| compound | symmetry | method | remark | enthalpy of formation [eV/atom] |
|---|---|---|---|---|
| manganese chromium boride MnCrB8 | P2/m | SCAN | doubtful: it includes the strain energy of another functional's geometry | -0.26 |
| Ba5Se2S2Te | Immm | HSE06 hybrid DFT | - | -2.22 |
| Ta2Sn intermetallic | I4/mmm | PET-OMat-S (machine-learned potential) | - | 0.01 |
| Cs2SrF4 | I4/mmm | DFT (PBEsol) | - | -3.21 |